| Compound | Symmetry | System | Functional | Remark | Highest Γ-point phonon frequency [cm^-1] |
|---|---|---|---|---|---|
| tetragonal double perovskite Ba<sub>2</sub>YTaO<sub>6</sub> | - | - | HSE06 | without LO-TO splitting | 824 |
| CsPbIrH<sub>6</sub> | P3m1 | - | LDA | without LO-TO splitting | 2046 |
| AgCu<sub>2</sub>InSe<sub>4</sub> | I-42m | - | PET-MAD-S 1.6 (machine-learned potential) | without LO-TO splitting | 210 |
| AlTaO4 | C2/m | - | r²SCAN | without LO-TO splitting | 954 |
| SrLi<sub>2</sub>SiSSe<sub>3</sub> | Cm | - | r²SCAN | without LO-TO splitting | 504 |
| Ba<sub>2</sub>WO<sub>4</sub> | I4/mmm | - | PBEsol | without LO-TO splitting | 618 |
| AlNb<sub>2</sub>GaSb<sub>2</sub> | P-4m2 | - | PET-OMat-S (machine-learned potential) | without LO-TO splitting | 284 |
| Li<sub>2</sub>CdSiSe<sub>4</sub> | I-42m | - | PBEsol | without LO-TO splitting | 437 |
| Re3N | P-6m2 | - | PBEsol | without LO-TO splitting | 535 |
| Li<sub>2</sub>PdH<sub>6</sub> | Fm-3m | - | PET-OMAD-S (machine-learned potential) | without LO-TO splitting | 1991 |
| Zr<sub>3</sub>N<sub>2</sub> | R-3m | - | PET-OMat-S (machine-learned potential) | without LO-TO splitting | 455 |
| ScPtAs | F-43m | - | PET-OMAD-S (machine-learned potential) | without LO-TO splitting | 245 |
| Zn<sub>4</sub>SnSb | P4/mmm | - | PBEsol | without LO-TO splitting | 199 |
| TaNb3Ni2 | Amm2 | -1.6% biaxial strain in the (100) plane | PBEsol | without LO-TO splitting | 263 |
| OsSi<sub>2</sub> | Fm-3m | on the lattice of FeSi2 | PBEsol | without LO-TO splitting | 427 |
| Ca<sub>6</sub>Se<sub>3</sub>O<sub>2</sub> | C2/m | -0.5% biaxial strain in the (001) plane | r²SCAN | without LO-TO splitting | 314 |